1. cubic Sc2O3 (Ia-3), Mo on Sc's site, on the 8a site with 6 O neighbours at a mean 2.12 Å: DD-RSH-CAM emission bandwidth at 300 K for hole capture by a center of charge 0 0.73 eV
2. amorphous phase of In-Ga-Zn-O with 4:2:3 cation stoichiometry, O atom (bonded to 1 In, 1 Ga and 2 Zn at 1.85 to 2.33 Å), defect-free, melt-quenched sample 3: LAK on r²SCAN geometries (remark: such values missed their lab check; a learned potential made the glass) electric quadrupole coupling constant C_Q of the O-17 nucleus 1.90 MHz
3. the gas-phase ion-pair formation e⁻ + Zr(MeCp)(OMe) → Zr(MeCp)⁺ + OCH3⁻ + e⁻: PBE0-D3(BJ)//ωB97X-D3(BJ) (remark: not checked against measurements) 0 K thermochemical limit for the reaction 8.93 eV
4. MnCp2 adsorbed on bare Cu(111), coverage 1.14 per nm², intact: r²SCAN+rVV10 deformation energy of the surface 0.01 eV, energy cost of distorting the adsorbate from its free geometry to its adsorbed geometry 0.00 eV, interaction energy between the deformed adsorbate and the deformed surface -0.82 eV, nonlocal dispersion contribution to the adsorption energy -0.52 eV
5. wurtzite AlN, vacancy-carbon pair (V_N–C_N), charge +1, spin 1/2, about Cs symmetry, nucleus: Al with 3 N at 1.84 to 1.90 Å, 3.42 Å from the atom with the most spin: r²SCAN on HSE06 geometries ²⁷Al quadrupolar coupling constant 20.2 MHz, net unpaired spin inside the atomic Voronoi polyhedron 0.134 electrons
6. tetragonal perovskite PbTiO3, sodium incorporated on the titanium sublattice: HSE (remark: this charge state isn't settled) d_min(Na–O), q = -1 2.21 angstrom, off-centre displacement of the Na atom at charge -1 0.10 angstrom, d_min(Na–O), q = -3 2.19 angstrom, off-centre displacement of the Na atom at charge -3 0.15 angstrom
7. diamond cubic Si (Fd-3m), ruthenium interstitial defect, charge 0, spin 1, about Td symmetry, nucleus: Si with 4 Si at 2.33 to 2.35 Å, 4.79 Å from the atom with the most spin, mean of 4 alike: DD-PBE0 on HSE06 geometries net unpaired spin inside the atomic Voronoi polyhedron 0.004 electrons
8. gas-phase ion-pair formation e⁻ + ZnEt(tBu) → Zn(tBu)⁺ + C2H5⁻ + e⁻: ωB97M-V//ωB97X-D3(BJ) (remark: not checked against measurements) 0 K thermochemical limit for the reaction 9.54 eV
9. amorphous SiO2 film surface with an areal OH density of 4.1/nm², reaction EtSH → SEt* + H* (by S-H scission, opening one of the surface's Si-O bonds; EtSH = ethanethiol), 1.45 nm² of surface per supercell: r²SCAN+rVV10 (remark: not checked against measurements; one patch of a glass that a learned potential made; the slab has a lower form) final-state energy with products adsorbed, relative to reactants at infinite separation -0.04 eV
10. (100) facet of δ-ZnCl2, ligand transfer Cl* + H(Me2amd) → Me2amd* + HCl (Me2amd = N,N'-dimethylacetamidinate), which hands Me2amd to a top Zn atom (originally bonded to 4 Cl), periodic surface cell, 1.82 nm² in area: r²SCAN+rVV10 (remark: this method missed its lab check on barriers; a lower path may exist; no saddle was found; other bonds change too; the product has a lower form) activation barrier relative to the adsorbed state 2.77 eV
11. otherwise H-covered Si(001)-2×1, with its top layer of Ge, reaction Cl* + H* → HCl(g) (recombinative desorption) at the two atoms of one dimer (Ge-Cl and Ge-H), 2.36 nm² cell: r²SCAN+rVV10 (remark: this method missed its lab check on barriers; no saddle was found) activation barrier 2.20 eV
12. gas-phase dissociative ionization e⁻ + SiCl2(OMe2) → SiCl2⁺ + Me2O + 2 e⁻: ωB97M-V//ωB97X-D3(BJ) (remark: not checked against measurements) 0 K thermochemical limit for the reaction 10.29 eV
13. ZnO (wurtzite), Ti content 4.17% of cation sites, compensating cation vacancies 4.17% of cation sites, cell and ions relaxed to zero stress, single Zn44Ti2O48 SQS cell: r²SCAN+rVV10 effective coordination number of Zn 4.0, mean bond length around Zn 1.964 angstrom, effective coordination number of Ti 3.8, mean bond length around Ti 1.824 angstrom, effective coordination number of O 3.8, mean bond length around O 1.954 angstrom
14. H diffusion in bulk fcc Ag: RPBE (remark: the same calculation in r2SCAN missed its lab check) ΔE_sub of H relative to the most stable H state there 0.51 eV, energy penalty for interstitial occupancy by H relative to its most stable state there 0.00 eV
15. regular Si-Si bond with added F near the interface of nitrided SiO2 on Si(001), 1.2 Å on the silicon side of interface no. 1: HISS (remark: one site in one model; not checked against measurements) binding energy referenced to a single F atom in vacuum (p-type limit with EF at the Si VBM, positive for exothermic binding) 5.00 eV, binding energy Eb with respect to a free F atom (EF at Si mid-gap, Eb > 0 if bound) 4.30 eV, binding energy relative to an isolated F atom with the Fermi level at the Si conduction band minimum (positive = bound) 4.10 eV
16. Ta_Al defect 4.1 Å beneath the Al/Co-terminated (110) surface of CoAl: rev-vdW-DF2 perpendicular height of tantalum measured from the outermost atoms of the clean surface -4.08 angstrom, Δr(Ta) relative to the lattice site 0.04 angstrom, nearest Ta–Co separation 2.46 angstrom, nearest Ta–Al separation 2.86 angstrom, partial charge on Ta from Bader analysis 0.92 e, greatest distance moved by a host atom 0.09 angstrom